| Formula | Space group | Case | Method | Remark | IP [eV] |
|---|---|---|---|---|---|
| In₈TeS₂Se₅ | - | two-dimensional structure | r²SCAN+D3(BJ)-ATM | doubtful | 6.10 |
| LiBaGaP₂ (lithium barium gallium phosphide) | C2/m | (100) facet, thickness t = 16.2 Å | HSE06 hybrid DFT | - | 3.65 |